Compound; Symmetry; Case; Theory; Remark; Result; experiment
Ta4CoFe3; P4/mmm; -; DFT-PBEsol; -; "density of states within about 0.2 eV of the Fermi energy 0.821 states/eV per atom; spin polarization near the Fermi level 46.49 %; GH 69.29 GPa; polycrystalline Young's modulus (Hill) 189.5 GPa; elastic stiffness constant C11 329.7 GPa; elastic stiffness constant C12 198.2 GPa"; -
LaCrO3; Pnma; -; DFT-PBEsol; not the ground state; largest atomic spin magnetic moment 2.690 μB; ordered moment 2.5 μB (orthorhombic perovskite, for Cr, neutron diffraction)
Ti2Ir3CuSi4; P-4m2; -; DFT (r2SCAN); -; "density ρ 9.575 g/cm3; mean NN distance 2.434 Å; length of lattice vector a 3.695 Å; cell parameter along the c axis 10.77 Å; ⟨d⟩ from the Ti site to its 16 NNs 3.082 Å"; -
chalcopyrite magnesium germanium arsenide; -; -1.2% biaxial strain in the (100) plane; TASK; -; hole eff. mass (directional harmonic avg.) 0.263 m_0; -